DFT results

Hf(NEtMe)4 adsorbed on a free monolayer of WSe2, adsorbed as the whole molecule, 0.66 per square nanometre by r2SCAN+rVV10 -> smallest interatomic distance between non-bonded adsorbate H and surface Se atoms 3.04 Å, largest-magnitude change in Hf-N bond length on adsorption (signed) -0.020 Å